DFT results

Within r²SCAN, a (112) slab of Sb12SiO20 in I-4, #82 (remark: perhaps lowered by a distortion) is found to have a surface energy γ of 0.31 J/m².

Within r²SCAN, a (101) slab of Sc4Ru2ZnAl in P4/mmm, #123 is found to have a surface energy γ of 1.62 J/m².

A (210) slab of Mg2ZnGa in I4/mcm, #140 was studied in r²SCAN, where its surface energy γ equals 0.74 J/m².

A (110) slab of TiSeS in F-43m, #216 was studied in r²SCAN+rVV10, where its surface energy γ equals 0.72 J/m².

Within r²SCAN, a (001) slab of CaB2C16 in Cmmm, #65 is found to have a surface energy γ of 0.45 J/m².

A (100) slab of Ba2GaPSe2 in Pnma, #62 was studied in r²SCAN, where its surface energy γ equals 0.53 J/m².

A (11-22) slab of Mg3VS4 in P63/mmc, #194 was studied in r²SCAN+rVV10 (remark: may be polar), where its surface energy γ equals 1.31 J/m².

Within r²SCAN, a (001) slab of ScHf2N3 in I4/mmm, #139 is found to have a surface energy γ of 1.55 J/m².

The (331) surface of Dy2IrAg in Fm-3m was studied in r²SCAN, where its surface energy γ equals 1.17 J/m².

Within r²SCAN, a (123) slab of BeZnSnGeAs4 in I-4, #82 (remark: may be polar) is found to have a surface energy γ of 0.92 J/m².

Within r²SCAN, a (11-20) slab of Zr6RuSi2 in P-62m, #189 is found to have a surface energy γ of 1.78 J/m².

A (010) slab of Ga4BiSb3 in Pmn21, #31 was studied in r²SCAN, where its surface energy γ equals 0.41 J/m².

The (21-31) surface of Sc6IrO12 in R-3 was studied in r²SCAN, where its surface energy γ equals 1.20 J/m².

A (001) slab of BaAg7Al in Imm2, #44 was studied in r²SCAN, where its surface energy γ equals 0.66 J/m².

The (110) surface of PtC in Fm-3m was studied in r²SCAN, where its surface energy γ equals 0.11 J/m².

A (11-28) slab of Sc3NbBe4Si4 in P-3m1, #164 was studied in r²SCAN, where its surface energy γ equals 1.86 J/m².

Within GGA-PBEsol, the (110) surface of AgO in C2/c is found to have a surface energy γ of 0.68 J/m².

Within r²SCAN+rVV10, a (501) slab of Cd2In6Sn2AsP9 in C2, #5 is found to have a surface energy γ of 0.85 J/m².

Within r²SCAN, a (11-20) slab of CoRu3Sb9Te3 in R-3, #148 (without spin polarization) (remark: may be polar) is found to have a surface energy γ of 0.95 J/m².

A (101) slab of VTc4Si3 in I4/mcm, #140 was studied in r²SCAN, where its surface energy γ equals 2.27 J/m².

A (110) slab of chalcopyrite CdGeAs2 in I-42d, #122 was studied in r²SCAN, where its surface energy γ equals 0.57 J/m².

Within r²SCAN, the (100) surface of MgCr2O4 in Fd-3m is found to have a surface energy γ of 1.61 J/m².

The (210) surface of Sc3AlB in Pm-3m was studied in r²SCAN, where its surface energy γ equals 1.53 J/m².

A (120) slab of Hg2Ga4GeSiP8 in P2, #3 was studied in r²SCAN (remark: may be polar), where its surface energy γ equals 0.80 J/m².

A (001) slab of Zn2Te7O16 in C2, #5 was studied in r²SCAN (remark: perhaps lowered by a distortion), where its surface energy γ equals 0.28 J/m².

Within r²SCAN, a (101) slab of Cd2Si2AsP3 in C2, #5 is found to have a surface energy γ of 0.78 J/m².

A (11-21) slab of Cd4Te3S in P3m1, #156 was studied in r²SCAN, where its surface energy γ equals 0.32 J/m².

The (012) surface of NbPtGe in Pnma was studied in r²SCAN, where its surface energy γ equals 1.66 J/m².

A (111) slab of Ho2HfO2N2 in Pbam, #55 was studied in r²SCAN, where its surface energy γ equals 1.32 J/m².

Within r²SCAN+rVV10, a (0001) slab of AlHS in R3m, #160 is found to have a surface energy γ of 0.10 J/m².

Within r²SCAN, a (101) slab of Ir2Pt3P10 in P21/c, #14 (remark: may be polar) is found to have a surface energy γ of 1.69 J/m².

Within r²SCAN, the (100) surface of MnScGaS4 in Pnma is found to have a surface energy γ of 0.61 J/m².